Computed values

When VIrPb (space group F-43m, No. 216) is calculated with PBEsol+DMFT, the maximum long-time d-shell magnetic moment in the paramagnetic phase is 0.127 μ_B and the largest instantaneous d-shell magnetic moment is 1.940 μ_B. When Fe3NiB2 (space group Fmm2) is calculated with PBEsol+DMFT, the maximum long-time d-shell magnetic moment in the paramagnetic phase is 1.414 μ_B, the largest instantaneous d-shell magnetic moment is 2.139 μ_B and the m*/m_band is 2.621. When 1T-titanium ditelluride (uniaxial [1-100] strain of +1%) is calculated with PBEsol+DMFT, the maximum long-time d-shell magnetic moment in the paramagnetic phase is 0.114 μ_B, the largest instantaneous d-shell magnetic moment is 1.543 μ_B and the m*/m_band is 1.154. When TaCrCoPt (space group P2/m) is calculated with PBEsol+DMFT, the maximum long-time d-shell magnetic moment in the paramagnetic phase is 1.163 μ_B, the largest instantaneous d-shell magnetic moment is 2.291 μ_B and the m*/m_band is 1.993. When MoSi2-type Ti2Pd (space group I4/mmm, No. 139) is calculated with PBEsol+DMFT, the maximum long-time d-shell magnetic moment in the paramagnetic phase is 0.070 μ_B, the largest instantaneous d-shell magnetic moment is 1.665 μ_B and the m*/m_band is 1.174. We ran PBEsol+DMFT on Zr3PtPd2Al3 (space group P-62m, No. 189) and found that its maximum long-time d-shell magnetic moment in the paramagnetic phase is 0.019 μ_B, its largest instantaneous d-shell magnetic moment is 0.820 μ_B and its m*/m_band is 1.004. When ZrVSn (space group I4/mmm, No. 139) is calculated with PBEsol+DMFT, the maximum long-time d-shell magnetic moment in the paramagnetic phase is 0.451 μ_B, the largest instantaneous d-shell magnetic moment is 1.992 μ_B and the m*/m_band is 1.344. We ran PBEsol+DMFT on Ti2Co (space group I4/mcm, No. 140) and found that its maximum long-time d-shell magnetic moment in the paramagnetic phase is 0.194 μ_B, its largest instantaneous d-shell magnetic moment is 1.651 μ_B and its m*/m_band is 1.249. When SrTiIr (space group P4/nmm, No. 129) is calculated with PBEsol+DMFT, the maximum long-time d-shell magnetic moment in the paramagnetic phase is 0.182 μ_B, the largest instantaneous d-shell magnetic moment is 1.597 μ_B and the m*/m_band is 1.107. When Mo2GaC MAX phase (space group P63/mmc, No. 194) is calculated with PBEsol+DMFT, the maximum long-time d-shell magnetic moment in the paramagnetic phase is 0.068 μ_B, the largest instantaneous d-shell magnetic moment is 1.746 μ_B and the m*/m_band is 1.095. We ran PBEsol+DMFT on CMo2 (space group P-3m1, No. 164) and found that its maximum long-time d-shell magnetic moment in the paramagnetic phase is 0.075 μ_B, its largest instantaneous d-shell magnetic moment is 1.750 μ_B and its m*/m_band is 1.106. When CoNiSi2 (space group Pmc21, No. 26) is calculated with PBEsol+DMFT, the maximum long-time d-shell magnetic moment in the paramagnetic phase is 0.099 μ_B, the largest instantaneous d-shell magnetic moment is 1.317 μ_B and the m*/m_band is 1.214.